First-principles data

When tetragonal Hf2Pd3Ag (P4mm) is calculated with PBEsol, the elastic modulus C33 is 276.3 GPa, the elastic modulus C44 is 71.71 GPa, the Hill-averaged Poisson ratio is 0.335, the polycrystalline longitudinal elastic wave velocity vl is 4.433 km/s, the transverse sound velocity vt of the polycrystalline aggregate is 2.210 km/s and the Debye temperature from elastic constants is 288.4 K.
When Zn2RhAl3 (R-3m) (at 10 GPa) is calculated with HSE06, the elastic modulus C33 is 312.5 GPa, the elastic modulus C44 is 79.23 GPa, the Hill-averaged Poisson ratio is 0.297, the polycrystalline longitudinal elastic wave velocity vl is 6.303 km/s, the transverse sound velocity vt of the polycrystalline aggregate is 3.386 km/s and the Debye temperature from elastic constants is 462.3 K.
When Ta8Cr (I4/mmm) is calculated with r2SCAN, the elastic modulus C33 is 300.7 GPa, the elastic modulus C44 is 62.73 GPa, the Hill-averaged Poisson ratio is 0.358, the polycrystalline longitudinal elastic wave velocity vl is 4.271 km/s, the transverse sound velocity vt of the polycrystalline aggregate is 2.006 km/s and the Debye temperature from elastic constants is 259.8 K.
When hexagonal V4AuAlSi2 (P-6m2) is calculated with r2SCAN, the elastic modulus C33 is 219.5 GPa, the elastic modulus C44 is 86.44 GPa and the Hill-averaged Poisson ratio is 0.383.
We ran r2SCAN on rhombohedral CaTiH4 (R-3m) and found that its elastic modulus C33 is 187.6 GPa, its elastic modulus C44 is 61.20 GPa, its Hill-averaged Poisson ratio is 0.232, its polycrystalline longitudinal elastic wave velocity vl is 7.585 km/s, its transverse sound velocity vt of the polycrystalline aggregate is 4.478 km/s and its Debye temperature from elastic constants is 700.1 K.
When tetragonal Ca7As3O2 (I4/mmm) is calculated with r2SCAN, the elastic modulus C33 is 94.16 GPa, the elastic modulus C44 is 38.26 GPa, the Hill-averaged Poisson ratio is 0.248, the polycrystalline longitudinal elastic wave velocity vl is 5.689 km/s, the transverse sound velocity vt of the polycrystalline aggregate is 3.292 km/s and the Debye temperature from elastic constants is 389.9 K.
When tetragonal YPdAl5 (P4/mmm) is calculated with BLYP, the elastic modulus C33 is 148.8 GPa, the elastic modulus C44 is 36.11 GPa, the Hill-averaged Poisson ratio is 0.239, the polycrystalline longitudinal elastic wave velocity vl is 5.704 km/s, the transverse sound velocity vt of the polycrystalline aggregate is 3.338 km/s and the Debye temperature from elastic constants is 408.6 K.
We ran PBEsol on tetragonal Sc2FeGa4Ge2 (I4/mmm) and found that its elastic modulus C33 is 185.0 GPa, its elastic modulus C44 is 39.11 GPa, its Hill-averaged Poisson ratio is 0.295, its polycrystalline longitudinal elastic wave velocity vl is 5.073 km/s, its transverse sound velocity vt of the polycrystalline aggregate is 2.737 km/s and its Debye temperature from elastic constants is 355.9 K.
We ran r2SCAN on tetragonal Mo3Au2 (I4/mmm) (fixed Nb3Au2 cell) and found that its elastic modulus C33 is 150.4 GPa, its elastic modulus C44 is 68.14 GPa, its Hill-averaged Poisson ratio is 0.295, its polycrystalline longitudinal elastic wave velocity vl is 3.745 km/s, its transverse sound velocity vt of the polycrystalline aggregate is 2.019 km/s and its Debye temperature from elastic constants is 257.5 K.
We ran r2SCAN on tetragonal SiGe (P-4m2) and found that its elastic modulus C33 is 147.7 GPa, its elastic modulus C44 is 75.52 GPa, its Hill-averaged Poisson ratio is 0.203, its empirically estimated Vickers hardness is 9.478 GPa, its polycrystalline longitudinal elastic wave velocity vl is 6.558 km/s and its transverse sound velocity vt of the polycrystalline aggregate is 4.003 km/s.
When NbAlCo (P63/mmc) is calculated with HSE06 (remark: doubtful: a missing or small moment may come from starting with too little spin, or none), the elastic modulus C33 is 342.4 GPa and the elastic modulus C44 is 81.04 GPa.
When Hf4C2TeSe (P-6m2) is calculated with r2SCAN, the elastic modulus C33 is 312.6 GPa, the elastic modulus C44 is 123.3 GPa, the Hill-averaged Poisson ratio is 0.214, the polycrystalline longitudinal elastic wave velocity vl is 5.130 km/s, the transverse sound velocity vt of the polycrystalline aggregate is 3.095 km/s and the Debye temperature from elastic constants is 398.6 K.
We ran PBEsol on Rh5MgAl4 (P4/mmm) and found that its elastic modulus C33 is 313.7 GPa, its elastic modulus C44 is 112.0 GPa, its Hill-averaged Poisson ratio is 0.253, its polycrystalline longitudinal elastic wave velocity vl is 6.466 km/s, its transverse sound velocity vt of the polycrystalline aggregate is 3.718 km/s and its Debye temperature from elastic constants is 517.6 K.
We ran r2SCAN on Ni2AgCuSn4 (P-3m1) and found that its elastic modulus C33 is 154.6 GPa, its elastic modulus C44 is 58.05 GPa, its Hill-averaged Poisson ratio is 0.324, its polycrystalline longitudinal elastic wave velocity vl is 4.221 km/s, its transverse sound velocity vt of the polycrystalline aggregate is 2.153 km/s and its Debye temperature from elastic constants is 270.5 K.
When rhombohedral Cd2Zn2STe3 (R3m) (fixed Mg2Zn2STe3 cell) is calculated with HSE06, the elastic modulus C33 is 96.51 GPa, the elastic modulus C44 is 16.63 GPa, the Hill-averaged Poisson ratio is 0.347, the polycrystalline longitudinal elastic wave velocity vl is 3.689 km/s, the transverse sound velocity vt of the polycrystalline aggregate is 1.787 km/s and the Debye temperature from elastic constants is 195.2 K.
We ran r2SCAN on tetragonal Al2SbBi (P-4m2) and found that its elastic modulus C33 is 77.54 GPa, its elastic modulus C44 is 37.38 GPa, its Hill-averaged Poisson ratio is 0.256, its polycrystalline longitudinal elastic wave velocity vl is 4.155 km/s, its transverse sound velocity vt of the polycrystalline aggregate is 2.381 km/s and its Debye temperature from elastic constants is 251.2 K.
When Nb4CrOsB4 (P4/m) is calculated with r2SCAN, the elastic modulus C33 is 411.9 GPa, the elastic modulus C44 is 228.3 GPa, the Hill-averaged Poisson ratio is 0.237, the polycrystalline longitudinal elastic wave velocity vl is 7.526 km/s, the transverse sound velocity vt of the polycrystalline aggregate is 4.418 km/s and the Debye temperature from elastic constants is 643.3 K.
When tetragonal Pt2Ag3 (I4/mmm) is calculated with PBEsol, the elastic modulus C33 is 210.2 GPa, the elastic modulus C44 is 64.86 GPa, the Hill-averaged Poisson ratio is 0.372, the polycrystalline longitudinal elastic wave velocity vl is 4.010 km/s, the transverse sound velocity vt of the polycrystalline aggregate is 1.809 km/s and the Debye temperature from elastic constants is 241.9 K.
We ran rev-vdW-DF2 on rhombohedral SnPb3O6 (R3) and found that its elastic modulus C33 is 36.31 GPa, its elastic modulus C44 is 27.77 GPa and its Hill-averaged Poisson ratio is 0.304.
When rhombohedral LaCdPSe (R-3m) (fixed LaCdPS cell) is calculated with PBEsol, the elastic modulus C33 is 101.0 GPa, the elastic modulus C44 is 32.41 GPa, the Hill-averaged Poisson ratio is 0.339, the polycrystalline longitudinal elastic wave velocity vl is 4.218 km/s, the transverse sound velocity vt of the polycrystalline aggregate is 2.082 km/s and the Debye temperature from elastic constants is 241.3 K.
We ran r2SCAN+D3(BJ) on tetragonal CSe2 (P4_2/mnm) and found that its elastic modulus C33 is 7.77 GPa, its elastic modulus C44 is 3.61 GPa and its Hill-averaged Poisson ratio is 0.325.
When tetragonal FeCu2Ga3 (P4/mmm) is calculated with HSE06, the elastic modulus C33 is 171.8 GPa, the elastic modulus C44 is 73.92 GPa, the Hill-averaged Poisson ratio is 0.309, the polycrystalline longitudinal elastic wave velocity vl is 4.994 km/s, the transverse sound velocity vt of the polycrystalline aggregate is 2.627 km/s and the Debye temperature from elastic constants is 373.4 K.
We ran PBEsol on V4AlSn (I422) and found that its elastic modulus C33 is 283.4 GPa, its elastic modulus C44 is 41.83 GPa, its Hill-averaged Poisson ratio is 0.399, its polycrystalline longitudinal elastic wave velocity vl is 5.391 km/s, its transverse sound velocity vt of the polycrystalline aggregate is 2.214 km/s and its Debye temperature from elastic constants is 300.4 K.
When hexagonal Li2NbVS4 (P-6m2) is calculated with r2SCAN, the elastic modulus C33 is 142.4 GPa, the elastic modulus C44 is 50.67 GPa, the Hill-averaged Poisson ratio is 0.208, the polycrystalline longitudinal elastic wave velocity vl is 6.569 km/s, the transverse sound velocity vt of the polycrystalline aggregate is 3.987 km/s and the Debye temperature from elastic constants is 528.6 K.
When rhombohedral Sr3N2 (R-3c) is calculated with PBEsol, the elastic modulus C33 is 88.49 GPa, the elastic modulus C44 is 25.28 GPa, the Hill-averaged Poisson ratio is 0.303, the polycrystalline longitudinal elastic wave velocity vl is 4.627 km/s, the transverse sound velocity vt of the polycrystalline aggregate is 2.458 km/s and the Debye temperature from elastic constants is 291.4 K.
When K5AgO2Se (P4/mmm) is calculated with PBEsol, the elastic modulus C33 is 62.83 GPa, the elastic modulus C44 is 7.69 GPa, the Hill-averaged Poisson ratio is 0.300, the polycrystalline longitudinal elastic wave velocity vl is 3.888 km/s, the transverse sound velocity vt of the polycrystalline aggregate is 2.077 km/s and the Debye temperature from elastic constants is 227.9 K.
When trigonal AgNa2Cl3 (P-3m1) (fixed KNa2Cl3 cell) is calculated with LDA, the elastic modulus C33 is 34.92 GPa, the elastic modulus C44 is 9.57 GPa, the Hill-averaged Poisson ratio is 0.294, the polycrystalline longitudinal elastic wave velocity vl is 3.319 km/s, the transverse sound velocity vt of the polycrystalline aggregate is 1.792 km/s and the Debye temperature from elastic constants is 209.5 K.
We ran PBEsol on hexagonal HfZrSbP (P-6m2) and found that its elastic modulus C33 is 210.8 GPa, its elastic modulus C44 is 123.8 GPa, its Hill-averaged Poisson ratio is 0.258, its polycrystalline longitudinal elastic wave velocity vl is 5.122 km/s, its transverse sound velocity vt of the polycrystalline aggregate is 2.925 km/s and its Debye temperature from elastic constants is 354.7 K.
We ran PBEsol on LuPt3Ge (P4mm) and found that its elastic modulus C33 is 218.5 GPa, its elastic modulus C44 is 27.01 GPa, its Hill-averaged Poisson ratio is 0.341, its polycrystalline longitudinal elastic wave velocity vl is 3.647 km/s, its transverse sound velocity vt of the polycrystalline aggregate is 1.790 km/s and its Debye temperature from elastic constants is 227.6 K.
When tetragonal Pt5CuSi (P4/mmm) (fixed Pt5AgSi cell) is calculated with SG4, the elastic modulus C33 is 257.9 GPa, the elastic modulus C44 is 75.23 GPa, the Hill-averaged Poisson ratio is 0.342, the polycrystalline longitudinal elastic wave velocity vl is 4.201 km/s, the transverse sound velocity vt of the polycrystalline aggregate is 2.058 km/s and the Debye temperature from elastic constants is 277.2 K.
We ran HSE06 on PdCuSn4 (P4/mmm) (on the lattice of PdAgSn4) and found that its elastic modulus C33 is 80.66 GPa, its elastic modulus C44 is 14.79 GPa, its Hill-averaged Poisson ratio is 0.391, its polycrystalline longitudinal elastic wave velocity vl is 3.063 km/s, its transverse sound velocity vt of the polycrystalline aggregate is 1.296 km/s and its Debye temperature from elastic constants is 151.1 K.
When tetragonal AuLi4 (I4/m) is calculated with r2SCAN, the elastic modulus C33 is 45.54 GPa, the elastic modulus C44 is 17.43 GPa, the Hill-averaged Poisson ratio is 0.324, the polycrystalline longitudinal elastic wave velocity vl is 3.139 km/s, the transverse sound velocity vt of the polycrystalline aggregate is 1.600 km/s and the Debye temperature from elastic constants is 211.9 K.